Calculated properties

Q: What does r2SCAN give for orthorhombic Cu3 Sr2 (space group Cmce) (without spin polarization)?
A: The average volume per atom is 22.6 Å3/atom.

Task: estimate the r2SCAN result for orthorhombic B16 Cd1 Nb15 (space group Cmm2).
Answer: E_f -0.72 eV atom⁻¹

Q: What does r2SCAN+rVV10 give for a monoclinic SiC6As2H18Cl4(11-1) slab (space group P2_1/c)?
A: The surface energy σ is 0.13 J m⁻².

Task: estimate the r2SCAN result for rhombohedral Cs2 O12 Te3 Ti1 (space group R-3m).
Answer: E_f -1.72 eV atom⁻¹

Q: What does r2SCAN give for tetragonal Cd1 Pt8 (space group I4/mmm)?
A: The total magnetic moment per atom is 0.00 μ_B/atom.

Q: What does r2SCAN give for monoclinic Na2 O3 Re1 (space group C2/m)?
A: The largest atom-resolved magnetic moment is 1.44 Bohr magnetons, the spontaneous magnetization is 0.00 T and the energy of the lowest non-ferromagnetic order relative to the ferromagnetic state is -73 meV per magnetic atom.

Q: What does r2SCAN give for monoclinic Ge24 Mn1 Pt11 (space group P2/m)?
A: The average volume per atom is 17.6 Å3/atom.

Q: What does r2SCAN give for an interstitial Zn atom in hexagonal iridium monoboride (space group P-6m2)?
A: The insertion voltage for a single Zn atom is -1.08 V, the relaxation volume Ω_rel of an interstitial zinc atom is 29.5 Å^3 and the M_tot(host cell + one Zn atom) − M_tot(host cell) is 0.00 Bohr magnetons.

Task: estimate the r2SCAN result for orthorhombic iron diboride (space group Pnma).
Answer: crystallographic density D_x 6.07 g/cm³, decomposition energy ΔE_d (compound minus competing phases) 40 meV atom⁻¹ and cohesion energy 5.80 eV atom⁻¹

Task: estimate the r2SCAN result for monoclinic O11 Sb2 Ti4 (space group C2/c).
Answer: total magnetic moment per atom 0.00 μ_B/atom

Q: What does RPBE give for Th3IrTe2 (space group C2/m)?
A: The RPBE adsorption energy of H is -0.54 eV, the OH adsorption energy using the revised PBE functional of Hammer, Hansen and Nørskov is -1.84 eV and the relative adsorption energy E_ad(H) − E_ad(OH) at the RPBE level is 1.31 eV.

Task: estimate the HSE06 result for LiVN2 (space group Pna21).
Answer: calculated direct gap E_g^dir 2.68 eV

Q: What does HSE06+D3 give for pyrochlore bismuth pyrostannate?
A: The calculated E_gap is 3.85 eV.
In the lab, Bi2Sn2O7 (phase not stated) shows an optical gap of 2.75 eV (Tauc plot, hydrothermal powder, UV-vis diffuse reflectance).

Task: estimate the r2SCAN result for tetragonal As3 Ca2 Pt7 Ti1 (space group I-4m2).
Answer: total magnetic moment per atom 0.00 μ_B/atom

Q: What does r2SCAN+rVV10 give for a hexagonal Ge3 La1 V1(21-30) slab (space group P6_3/mmc)?
A: The surface energy σ is 1.52 J m⁻².

Task: estimate the r2SCAN result for monoclinic S1 Ta6 (space group C2/c).
Answer: bulk modulus K 205 GPa

Q: What does the study of a defect (r2SCAN+rVV10, against HSE06's band edges) give for an interstitial H atom in orthorhombic Ba1 Ga2 Sb2 (space group Pnma)?
A: The energy of formation of the defect with the Fermi energy at the gap centre, in the growth limit that favours it is 1.28 eV.

Q: What does r2SCAN give for Ag8Sn3 (space group C2/m)?
A: The elastic shear modulus is 18 GPa and the E-modulus is 52 GPa.

Task: estimate the r2SCAN result for a neutral vacant N site in rhombohedral Ba1 Li3 Mn1 N3 (space group R-3) (in the nitrogen-rich limit).
Answer: formation energy E_f 2.25 eV

Q: What does HSE06 give for orthorhombic lanthanum hafnium oxide (space group Cmc2_1)?
A: The total magnetic moment per atom is 0.00 μ_B/atom.

Q: What does r2SCAN give for a tetragonal ordered Mg0.2Hg0.8Te(132) slab (space group I-4)?
A: The surface energy σ is 0.19 J m⁻².

Task: estimate the r2SCAN result for an interstitial Be atom in cubic Co1 Ga12 Y4 (space group Im-3m) (remark: with the framework broken).
Answer: binding energy for single-Be insertion -1.01 eV

Task: estimate the r2SCAN result for NiBe4Al (space group F-43m).
Answer: E_f -0.31 eV atom⁻¹

Q: What does HSE06 give for ZnTiN2 (space group Pna21)?
A: The calculated direct gap E_g^dir is 3.97 eV.

Q: What does r2SCAN give for tetragonal Cu1 Mg4 Pt1 (space group I422)?
A: The calculated E_gap is 0.00 eV.

Q: What does r2SCAN give for orthorhombic Be31 O32 Zn1 (space group Fmm2)?
A: The average volume per atom is 7.2 Å3/atom.

Q: What does HSE06 give for rhombohedral Ag8 Ga7 O16 Sb1 (space group R-3m) (without spin polarization)?
A: The E_f is -1.15 eV atom⁻¹.

Q: What does r2SCAN give for an orthorhombic Mg1 Sn1 Sr1(100) slab (space group Pnma)?
A: The surface energy σ is 0.72 J m⁻².

Task: estimate the r2SCAN+rVV10 result for α-osmium tetraphosphide.
Answer: average volume per atom 15.4 Å3/atom

Q: What does r2SCAN+rVV10 give for orthorhombic Ba1 Na1 Sn1 (space group Imm2)?
A: The average volume per atom is 34.5 Å3/atom.

Task: estimate the r2SCAN+U result for orthorhombic Ba2 Mn1 O5 Ti1 (space group Ima2).
Answer: calculated direct gap E_g^dir 2.07 eV

Q: What does r2SCAN+U give for a neutral vacant O site in pre-perovskite lead titanium oxide (in the oxygen-rich limit)?
A: The formation energy E_f is 4.83 eV.